With DFT (r2SCAN), we obtain for anatase-type tin dioxide a magnetization M of 0.0 μB per atom.
With r2SCAN+rVV10, we obtain for AcNaPo2 (No. 166) an average volume per atom of 38 Å³/atom.